crystal; case; functional; remark; thermochemical threshold energy at 0 K [eV]
the gas-phase dissociative electron attachment e⁻ + Si(CF3)2 → Si(CF3)⁻ + CF3; -; B2GP-PLYP-D3(BJ)//ωB97X-D3(BJ); not checked against measurements; 1.05
gas-phase dissociative ionization e⁻ + ZrCl2(NEt2) → ZrCl2 + NEt2⁺ (rearranged) + 2 e⁻; -; r²SCAN-D4//ωB97X-D3(BJ); not checked against measurements; 9.20
polar dissociation of an isolated C₇F₈ molecule to C₆F₅⁻ and CF₃⁺ by electron impact; parent molecule: octafluorotoluene; B2GP-PLYP-D3(BJ)//ωB97X-D3(BJ); not checked against measurements; 10.44
gas-phase dissociative electron attachment e⁻ + GaH3(SMe2) → GaH2(SMe2)⁻ (as loosely held pieces) + H; -; CCSD(T)//ωB97X-D3(BJ); not checked against measurements; 2.66
gas-phase electron-impact dissociative ionization e + TeO(OH) → Te(OH)⁺ + O + 2e; -; PBE0-D3(BJ)//ωB97X-D3(BJ); not checked against measurements; 12.34
dipolar dissociation (DD) channel e⁻ + Nb(OH)₂ → [OH]⁻ + [Nb(OH)]⁺ + e⁻ (gas phase); -; CCSD(T)//ωB97X-D3(BJ); not checked against measurements; 10.39
the gas-phase ion-pair formation e⁻ + NiOBr → NiBr⁺ + O⁻ + e⁻; -; CCSD(T)//ωB97X-D3(BJ); "not checked against measurements; a ground state's spin is unsure"; 11.13
gas-phase dissociative electron attachment e⁻ + GeH2(NMe2)2 → GeH(NMe2)2 + H⁻; -; PBE0-D3(BJ)//ωB97X-D3(BJ); not checked against measurements; 2.67
gas-phase dissociative ionization e⁻ + EtPO3H2 → CH3CH2PO2OH + H⁺ + 2 e⁻; parent molecule: ethylphosphonic acid; ωB97M-V//ωB97X-D3(BJ); not checked against measurements; 18.30
gas-phase dissociative electron attachment e⁻ + SiMe(NCO) → SiMe⁻ + NCO; -; CCSD(T)//ωB97X-D3(BJ); not checked against measurements; 3.98
gas-phase dissociative electron attachment e⁻ + AlMe(vinyl) → Al(vinyl)⁻ + CH3; -; B2GP-PLYP-D3(BJ)//ωB97X-D3(BJ); not checked against measurements; 1.77
gas-phase dissociative ionization e⁻ + ScMe2(OH) → ScMe2⁺ + OH + 2 e⁻; -; B2GP-PLYP-D3(BJ)//ωB97X-D3(BJ); not checked against measurements; 11.64
gas-phase dissociative electron attachment e⁻ + GeMe2(SiH3) → GeMe2 + SiH3⁻; -; B2GP-PLYP-D3(BJ)//ωB97X-D3(BJ); "not checked against measurements; a structure keeps a stray imaginary mode"; 0.71
gas-phase dissociative electron attachment e⁻ + Ga(NEt2) → Ga + NEt2⁻; -; B2GP-PLYP-D3(BJ)//ωB97X-D3(BJ); not checked against measurements; 2.52
gas-phase DEA channel CF₃OCH₃ + e⁻ → CF₃⁻ + OCH₃; parent molecule: methyl trifluoromethyl ether; CCSD(T)//ωB97X-D3(BJ); not checked against measurements; 2.74
gas-phase EI fragmentation pathway WO₂I + e⁻ → WOI + O⁺ + 2e⁻; -; PBE0-D3(BJ)//ωB97X-D3(BJ); not checked against measurements; 20.75
reaction ReOF₃(g) + e⁻ → ReF₃⁺(g) + O⁻(g) + e⁻; -; PBE0-D3(BJ)//ωB97X-D3(BJ); not checked against measurements; 13.59
electron-impact dissociative attachment of SiF₃(OH) gas forming SiF₂(OH) and F⁻; -; r²SCAN-D4//ωB97X-D3(BJ); not checked against measurements; 3.56
gas-phase EI fragmentation pathway PH₂(SH) + e⁻ → PH(SH) + H⁺ + 2e⁻; -; PBE0-D3(BJ)//ωB97X-D3(BJ); not checked against measurements; 16.68
gas-phase DI process e⁻ + Mo(CO)₂(NH₃) → 2e⁻ + Mo(CO)(NH₃)⁺ + CO; -; CCSD(T)//ωB97X-D3(BJ); "not checked against measurements; a large triples correction; a ground state's spin is unsure"; 7.30
gas-phase dissociative electron attachment e⁻ + GeH3(iPr) → GeH2(iPr) + H⁻; -; r²SCAN-D4//ωB97X-D3(BJ); not checked against measurements; 2.79
the gas-phase dissociative ionization e⁻ + Fe(CO)3(N2) → Fe(CO)3 + N2⁺ + 2 e⁻; -; PBE0-D3(BJ)//ωB97X-D3(BJ); not checked against measurements; 16.41
the gas-phase dissociative electron attachment e⁻ + CH3C≡CH → CH3CC + H⁻; parent molecule: propyne; PBE0-D3(BJ)//ωB97X-D3(BJ); not checked against measurements; 5.05
the gas-phase dissociative electron attachment e⁻ + Si(NH2)(OMe) → Si(NH2) + OCH3⁻; -; r²SCAN-D4//ωB97X-D3(BJ); not checked against measurements; 2.94
the gas-phase dissociative electron attachment e⁻ + AcOMe → CH3CO + OCH3⁻; parent molecule: methyl acetate; ωB97M-V//ωB97X-D3(BJ); not checked against measurements; 2.75
gas-phase dissociative electron attachment e⁻ + NbCl4(NHMe) → NbCl4⁻ + NHMe; -; ωB97M-V//ωB97X-D3(BJ); not checked against measurements; -0.19
dissociative ionization of gaseous IrCl(NH₂) by electron impact to give IrCl + NH₂⁺ + 2 e⁻; -; PBE0-D3(BJ)//ωB97X-D3(BJ); "not checked against measurements; a ground state's spin is unsure"; 14.56
fragmentation of gaseous Zn(CF₃)₂ into Zn(CF₃) and CF₃⁻ upon electron capture; -; PBE0-D3(BJ)//ωB97X-D3(BJ); not checked against measurements; 1.35
dissociative electron attachment to gas-phase GeHI₃ yielding GeHI₂⁻ + I; -; ωB97M-V//ωB97X-D3(BJ); not checked against measurements; -0.84
gas-phase DI process e⁻ + SiF₂(SH) → 2e⁻ + SiF₂⁺ + SH; -; B2GP-PLYP-D3(BJ)//ωB97X-D3(BJ); not checked against measurements; 12.41
gas-phase electron-impact dissociative ionization e + BFBr → BBr⁺ + F + 2e; -; PBE0-D3(BJ)//ωB97X-D3(BJ); not checked against measurements; 15.12
gas-phase dissociative electron attachment e⁻ + AlCl3(PMe3) → AlCl2(PMe3)⁻ + Cl; -; B2GP-PLYP-D3(BJ)//ωB97X-D3(BJ); not checked against measurements; 4.06